With r²SCAN ΔSCF on r²SCAN+rVV10 geometries, we obtain for a surface Hf atom (bonded to 6 O, and to F of the adsorbate; 3.3 Å below the adsorbate-free surface's top heavy atom) beside intact adsorbed CH2F2 on amorphous HfO2 with 6.7 OH per nm² (coverage 0.84 per nm²) (remark: its lab check passed, but had no case like this; one small patch, and a learned potential made the glass; its calibration, in a metal, may not carry over; less sure for a transition metal in a compound) a Hf 4f7/2 core-level binding energy (CLBE, from the surface's pre-adsorption vacuum level, aligned to one measured peak) of 20.87 eV.